DFT-r2SCAN predicts that scandium aluminate in #148 has a computed direct band gap of 5.12 eV. DFT-r2SCAN predicts that LiTaAl2 in #123 has an enthalpy of formation of -0.15 eV per atom. DFT-HSE06 gives LaSnAsO in P-3m1 a computed electronic band gap of 0.60 eV. DFT-r2SCAN predicts that the (110) surface of GaSn2Br5 in #63 has a surface energy per unit area of 0.07 J/m^2.